Simulation summary

## NiTe2Y (P2/m)
r2SCAN+rVV10 results
states at the Fermi level per eV per atom of its element (Y 4d): 0.22
states at the Fermi level per eV per atom of its element (Ni 3d): 0.83
states at the Fermi level per eV per atom of its element (Te 5s): 0.014
states at the Fermi level per eV per atom of its element (Te 5p): 0.27

## CuNiSc2 (P4/mmm)
DFT-r2SCAN results
states at the Fermi level per eV per atom of its element (Sc 3d): 0.71
states at the Fermi level per eV per atom of its element (Ni 3d): 0.46
states at the Fermi level per eV per atom of its element (Cu 3d): 0.13

## Mg8Pt4B (Fd-3m)
DFT-r2SCAN results
states at the Fermi level per eV per atom of its element (Pt 5d): 0.10
states at the Fermi level per eV per atom of its element (B 2p): 0.24

## CuPdPt4 (P4/mmm)
DFT-r2SCAN results
states at the Fermi level per eV per atom of its element (Pd 4d): 1.75
states at the Fermi level per eV per atom of its element (Pt 5d): 1.45
states at the Fermi level per eV per atom of its element (Cu 3d): 0.50

## In5MgRh6 (Cmmm)
DFT-r2SCAN results
states at the Fermi level per eV per atom of its element (Rh 4d): 0.26
states at the Fermi level per eV per atom of its element (In 5s): 0.010
states at the Fermi level per eV per atom of its element (In 5p): 0.13

## CeCrP2N6 (C2/c)
DFT-r2SCAN results
states at the Fermi level per eV per atom of its element (Ce 5d): 0.025
states at the Fermi level per eV per atom of its element (Ce 4f): 0.32
states at the Fermi level per eV per atom of its element (Cr 3d): 0.75
states at the Fermi level per eV per atom of its element (P 3p): 0.013
states at the Fermi level per eV per atom of its element (N 2p): 0.14

## Ag2HfPd9 (P4/mmm)
DFT-r2SCAN results
states at the Fermi level per eV per atom of its element (Hf 5d): 0.32
states at the Fermi level per eV per atom of its element (Pd 4d): 0.82
states at the Fermi level per eV per atom of its element (Ag 4d): 0.074

## S6Sb2V3 (P63/mcm)
DFT-r2SCAN results
states at the Fermi level per eV per atom of its element (Sb 5s): 0.033
states at the Fermi level per eV per atom of its element (Sb 5p): 0.18
states at the Fermi level per eV per atom of its element (V 3d): 0.64
states at the Fermi level per eV per atom of its element (S 3p): 0.049